[GGA-PBEsol] ZrCu₂Ge₂ (space group No. 139): ΔHf = -0.36 eV atom⁻¹
[mTASK] ordered BeCd₀.₅Zn₀.₅Te₂ (space group No. 82): hole effective mass (harmonic mean over directions) = 0.300 m₀
[HSEsol] NbV2Au9 (space group P-3m1): theoretical band-gap energy = 0.00 eV
[DD-RSH-CAM] RbPtO₆I (space group No. 149): theoretical band-gap energy = 5.86 eV